## a-SiO2 (4.1 OH/nm²), reaction O-H* + Mo(cht)(CO)3 → O-Mo(CO)3(cht·H)* (Mo(cht)(CO)3 = tricarbonyl(cycloheptatriene)molybdenum) at a full inhibitor layer of butylphosphonic acid (bound by BuPO3H2 + OH* → PC4H10O3* + H2O; 3.4 per nm²), 1.45 nm² cell, gas at 10 Pa
transition-state theory on ωB97M-V//r2SCAN+rVV10 results
remark: not checked against measurements; an unconfirmed saddle; one patch of a glass that a learned potential made; the slab has a lower form; with estimated vibrations
lg(k/s⁻¹) for the reaction starting from the adsorbed state, 250 °C: -15.1

## amorphous Si3N4 with 4.3 NH2 and 4.3 NH per nm², reaction Ru(tmm)(CO)3 → Ru(tmm)(CO)2* + CO (Ru(tmm)(CO)3 = tricarbonyl(trimethylenemethane)ruthenium) at a full inhibitor layer of 1,2,4-triazole (bound by triazole + NH2* → C2H2N3* + NH3; 3.4 per nm²), less one molecule per cell,, 1.16 nm² cell, gas at 10 Pa
transition-state theory on rev-vdW-DF2//r2SCAN+rVV10 results
remark: not checked against measurements; its edge-sharing tetrahedra may be unusually reactive; one patch of a glass that a learned potential made; the slab has a lower form; with estimated vibrations
lg(k/s⁻¹) for the reaction starting from the adsorbed state, 250 °C: -5.9